| formula | case | functional | remark | result |
|---|---|---|---|---|
| gaseous BaF2⁺ | doublet, cation of: barium difluoride | ωB97X-D3(BJ) | - | harmonic vibrational wavenumber (mode 1 of 3, in increasing order) 216 cm-1; harmonic vibrational wavenumber (mode 2 of 3, in increasing order) 346 cm-1; harmonic vibrational wavenumber (mode 3 of 3, in increasing order) 477 cm-1 |
| clean C54-TiSi2(001) surface | reaction C4H7O* → C3H7* + CO* at a full inhibitor layer of butanal (bound by butanal → C4H7O* + H*; 3.8 per nm²), 1.57 nm² surface unit cell | transition-state theory on rev-vdW-DF2//r2SCAN+rVV10 | r2SCAN+rVV10 missed its lab check on layers' densities and losses; the product can fall back, so it assumes a further step that takes 1 s; the products may lie far above their lowest places; the slab has a lower form | log10 of the net turnover frequency in s⁻¹ at 150 °C, neglecting competing reactions -15.4; log10 of the net turnover frequency in s⁻¹ at 250 °C, neglecting competing reactions -12.5; log10 of the net turnover frequency in s⁻¹ at 350 °C, neglecting competing reactions -10.5; log10 of the net turnover frequency in s⁻¹ at 450 °C, neglecting competing reactions -9.0 |